{"formula": "amorphous multicomponent oxide with In, Ga and Zn cations in a mole ratio of 2:1:3", "case": "O atom (bonded to 2 In and 1 Zn; 3.77 Å from the defect) at two interstitial H from a split H2 (charge 0; as one H on metal and a hydroxyl; the metals nearest to either H are Zn at 1.7 Å, Zn at 1.8 Å, Zn at 2.2 Å, In at 2.6 Å and In at 2.8 Å)", "xc": "DFT (r2SCAN)", "remark": "such values missed their lab check; a learned potential made the glass; the sign means little, as η is near 1", "¹⁷O C_Q [MHz]": 4.58, "EFG tensor asymmetry": 0.92}
{"formula": "a-InGaO (In:Ga = 1:1)", "case": "O atom (bonded to 2 In and 1 Ga at 1.91 to 2.19 Å), defect-free, quenched sample 6", "xc": "LAK on r2SCAN geometries", "remark": "such values missed their lab check; a learned potential made the glass", "¹⁷O C_Q [MHz]": 2.94}
{"formula": "amorphous Ga2O3", "case": "O atom (bonded to 3 Ga at 1.80 to 1.96 Å), defect-free, quenched sample 5", "xc": "LAK on r2SCAN geometries", "remark": "such values missed their lab check; a learned potential made the glass", "¹⁷O C_Q [MHz]": 5.12}
{"formula": "a-GaZnO (Ga:Zn = 1:1)", "case": "O atom (bonded to 2 Ga and 2 Zn; 2.81 Å from the defect) at interstitial H (charge +1; as a hydroxyl; nearest metals Zn at 2.3 Å, Zn at 2.3 Å, Ga at 2.4 Å, Zn at 2.5 Å and Ga at 3.0 Å)", "xc": "LAK on r2SCAN geometries", "remark": "such values missed their lab check; a learned potential made the glass", "¹⁷O C_Q [MHz]": 3.53}
{"formula": "amorphous In-Ga-Zn oxide (In:Ga:Zn = 10:1:1)", "case": "O atom (bonded to 4 In; 3.38 Å from the defect) at an O vacancy with one H 2.5 Å away (charge -1; as H on metal; the missing O was bonded to 3 In and 1 Ga; the metals nearest to the vacant site are Ga at 1.6 Å, In at 2.1 Å, In at 2.2 Å, In at 2.4 Å and In at 3.6 Å)", "xc": "LAK on r2SCAN geometries", "remark": "such values missed their lab check; a learned potential made the glass; the structure isn't a minimum in HSE06; metals trap two of the electrons, and in HSE06 such forms are almost never as stable as charge +1; the sign means little, as η is near 1", "¹⁷O C_Q [MHz]": 2.36}
{"formula": "a-InZnO (In:Zn = 2:1)", "case": "O atom (bonded to 3 In and 1 Zn; 3.24 Å from the defect) at an O vacancy holding one H (charge +1; as H on metal; the missing O was bonded to 4 In; nearest metals In at 2.1 Å, In at 2.2 Å, In at 2.4 Å, In at 2.8 Å and Zn at 3.7 Å)", "xc": "DFT (r2SCAN)", "remark": "such values missed their lab check; a learned potential made the glass; the structure isn't a minimum in HSE06", "¹⁷O C_Q [MHz]": -2.09, "EFG tensor asymmetry": 0.87}
{"formula": "amorphous In-Ga oxide (In:Ga = 2:1)", "case": "O atom (bonded to 1 In and 2 Ga; 1.82 Å from the defect) at interstitial H (charge +1; as a hydroxyl; nearest metals Ga at 2.4 Å, In at 2.6 Å, Ga at 2.8 Å, Ga at 2.9 Å and In at 3.0 Å)", "xc": "HSE06 on r2SCAN geometries", "remark": "such values missed their lab check; a learned potential made the glass", "¹⁷O C_Q [MHz]": 5.18}
{"formula": "amorphous In-Ga-Zn oxide (In:Ga:Zn = 2:1:2)", "case": "O atom (bonded to 2 In and 1 Zn; 3.54 Å from the defect) at an O vacancy (charge +2; the missing O was bonded to 3 In and 1 Zn; nearest metals Zn at 2.0 Å, In at 2.2 Å, In at 2.6 Å, Zn at 2.8 Å and In at 3.2 Å)", "xc": "DFT (r2SCAN)", "remark": "such values missed their lab check; a learned potential made the glass", "¹⁷O C_Q [MHz]": 4.61, "EFG tensor asymmetry": 0.16}
{"formula": "amorphous Ga-Zn oxide (Ga:Zn = 2:1)", "case": "O atom (bonded to 1 Ga and 2 Zn; 2.66 Å from the defect) at an O vacancy (charge +2; the missing O was bonded to 2 Ga and 1 Zn; nearest metals Zn at 1.8 Å, Ga at 2.1 Å, Ga at 2.6 Å, Zn at 3.0 Å and Ga at 3.3 Å)", "xc": "LAK on r2SCAN geometries", "remark": "such values missed their lab check; a learned potential made the glass", "¹⁷O C_Q [MHz]": 4.51}
{"formula": "a-InZnO (In:Zn = 5:1)", "case": "O atom (bonded to 3 In and 1 Zn; 3.04 Å from the defect) at an O vacancy holding two H (charge +2; as one H on metal and a hydroxyl; the missing O was bonded to 2 In and 1 Zn; nearest metals Zn at 1.9 Å, In at 2.3 Å, In at 2.5 Å, Zn at 2.7 Å and In at 3.4 Å)", "xc": "DFT (r2SCAN)", "remark": "such values missed their lab check; a learned potential made the glass", "¹⁷O C_Q [MHz]": 2.85, "EFG tensor asymmetry": 0.43}
{"formula": "a-InGaO (In:Ga = 3:1)", "case": "O atom (bonded to 1 In and 2 Ga; 2.88 Å from the defect) at an O vacancy (charge +2; the missing O was bonded to 2 In and 1 Ga; nearest metals Ga at 2.3 Å, In at 2.5 Å, In at 2.5 Å, Ga at 2.6 Å and In at 2.9 Å)", "xc": "LAK on r2SCAN geometries", "remark": "such values missed their lab check; a learned potential made the glass; the sign means little, as η is near 1", "¹⁷O C_Q [MHz]": 3.91}
{"formula": "a-InGaO (In:Ga = 1:2)", "case": "O atom (bonded to 3 In; 3.09 Å from the defect) at an O vacancy holding two H (charge +2; as one H on metal and a hydroxyl; the missing O was bonded to 1 In and 2 Ga; nearest metals Ga at 1.9 Å, In at 2.2 Å, Ga at 2.5 Å, Ga at 2.8 Å and Ga at 3.6 Å)", "xc": "DFT (r2SCAN)", "remark": "such values missed their lab check; a learned potential made the glass", "¹⁷O C_Q [MHz]": 4.91, "EFG tensor asymmetry": 0.17}
{"formula": "amorphous In-Ga oxide (In:Ga = 1:5)", "case": "O atom (bonded to 3 Ga; 2.59 Å from the defect) at an O vacancy holding two H (charge +2; as one H on metal and a hydroxyl; the missing O was bonded to 1 In and 2 Ga; nearest metals Ga at 1.8 Å, Ga at 1.9 Å, In at 2.3 Å, Ga at 3.1 Å and Ga at 3.3 Å)", "xc": "DFT (r2SCAN)", "remark": "such values missed their lab check; a learned potential made the glass", "¹⁷O C_Q [MHz]": 5.42, "EFG tensor asymmetry": 0.06}
{"formula": "amorphous multicomponent oxide with In, Ga and Zn cations in a mole ratio of 2:3:1", "case": "O atom (bonded to 2 In, 1 Ga and 1 Zn; 3.62 Å from the defect) at interstitial H (charge -1; as a hydroxyl; nearest metals Ga at 2.4 Å, Zn at 2.6 Å, In at 2.8 Å, Ga at 3.0 Å and Ga at 3.1 Å)", "xc": "LAK on r2SCAN geometries", "remark": "such values missed their lab check; a learned potential made the glass; metals trap two of the electrons, and in HSE06 such forms are almost never as stable as charge +1; includes a lasting rearrangement of the glass", "¹⁷O C_Q [MHz]": 3.17}
{"formula": "a-GaZnO (Ga:Zn = 5:1)", "case": "O atom (bonded to 2 Ga and 1 Zn; 3.19 Å from the defect) at interstitial H (charge -1; as H on metal; nearest metals Zn at 1.6 Å, Ga at 1.7 Å, Ga at 3.0 Å, Ga at 3.1 Å and Ga at 3.6 Å)", "xc": "DFT (r2SCAN)", "remark": "such values missed their lab check; a learned potential made the glass; usually not the lowest form at this charge", "¹⁷O C_Q [MHz]": 5.93, "EFG tensor asymmetry": 0.69}
{"formula": "amorphous multicomponent oxide with In, Ga and Zn cations in a mole ratio of 1:3:2", "case": "O atom (bonded to 2 Ga and 1 Zn at 1.85 to 1.94 Å), defect-free, quenched sample 8", "xc": "r2SCAN with semicore states", "remark": "such values missed their lab check; a learned potential made the glass", "¹⁷O C_Q [MHz]": 2.85}
{"formula": "amorphous In-Ga-Zn oxide (In:Ga:Zn = 3:1:1)", "case": "O atom (neighbours Ga at 1.80 Å (which has 4 O), Ga at 1.82 Å (3 O); 3.84 Å from the defect) at an O vacancy holding one H (charge -1; as H on metal; the missing O was bonded to 2 In, 1 Ga and 1 Zn; nearest metals Zn at 2.0 Å, Ga at 2.1 Å, In at 2.3 Å, In at 2.5 Å and In at 3.2 Å)", "xc": "HSE06 on r2SCAN geometries", "remark": "such values missed their lab check; a learned potential made the glass; it may ionize in a larger cell; metals trap two of the electrons, and in HSE06 such forms are almost never as stable as charge +1", "¹⁷O C_Q [MHz]": 4.61, "EFG tensor asymmetry": 0.79}
{"formula": "amorphous InGaZnO4 (cooled at 270 K/ps)", "case": "O atom (bonded to 2 Ga and 1 Zn; to 1 In, 1 Ga and 1 Zn without the defect; 2.47 Å from the defect) at an O vacancy with one H 3.0 Å away (charge -1; as H on metal; the missing O was bonded to 1 In, 1 Ga and 1 Zn; the metals nearest to the vacant site are Zn at 1.6 Å, In at 2.0 Å, Ga at 2.5 Å, Zn at 3.1 Å and Zn at 3.5 Å)", "xc": "LAK on r2SCAN geometries", "remark": "such values missed their lab check; a learned potential made the glass; it may ionize in a larger cell; metals trap two of the electrons, and in HSE06 such forms are almost never as stable as charge +1; includes a lasting rearrangement of the glass", "¹⁷O C_Q [MHz]": 4.86}
{"formula": "amorphous Ga-Zn oxide (Ga:Zn = 1:5)", "case": "O atom (bonded to 2 Ga and 2 Zn; 3.88 Å from the defect) at an O vacancy holding two H (charge +2; as one H on metal and a hydroxyl; the missing O was bonded to 1 Ga and 3 Zn; nearest metals Ga at 1.8 Å, Zn at 1.9 Å, Zn at 2.5 Å, Ga at 3.2 Å and Zn at 3.2 Å)", "xc": "LAK on r2SCAN geometries", "remark": "such values missed their lab check; a learned potential made the glass", "¹⁷O C_Q [MHz]": 1.97}
{"formula": "amorphous Ga-Zn oxide (Ga:Zn = 1:2)", "case": "O atom (bonded to 1 Ga and 3 Zn; 2.88 Å from the defect) at interstitial H (charge -1; as H on metal; nearest metals Zn at 1.6 Å, Zn at 1.7 Å, Ga at 2.5 Å, Zn at 2.9 Å and Zn at 2.9 Å)", "xc": "HSE06 on r2SCAN geometries", "remark": "such values missed their lab check; a learned potential made the glass; usually not the lowest form at this charge; includes a lasting rearrangement of the glass", "¹⁷O C_Q [MHz]": -2.88}
{"formula": "a-InZnO (In:Zn = 1:2)", "case": "O atom (bonded to 1 In and 3 Zn; 2.81 Å from the defect) at an O vacancy holding two H (charge +2; as one H on metal and a hydroxyl; the missing O was bonded to 2 In and 1 Zn; nearest metals Zn at 1.9 Å, In at 2.0 Å, In at 2.0 Å, In at 3.2 Å and Zn at 3.9 Å)", "xc": "HSE06 on r2SCAN geometries", "remark": "such values missed their lab check; a learned potential made the glass; the sign means little, as η is near 1", "¹⁷O C_Q [MHz]": -2.42}
{"formula": "amorphous multicomponent oxide with In, Ga and Zn cations in a mole ratio of 3:2:1", "case": "O atom (bonded to 3 In and 1 Ga; 3.82 Å from the defect) at an O vacancy holding two H (charge 0; as two H on metals; the missing O was bonded to 1 In and 2 Ga; nearest metals Ga at 2.1 Å, In at 2.1 Å, Ga at 2.4 Å, Ga at 3.2 Å and In at 3.7 Å)", "xc": "LAK on r2SCAN geometries", "remark": "such values missed their lab check; a learned potential made the glass", "¹⁷O C_Q [MHz]": 2.23}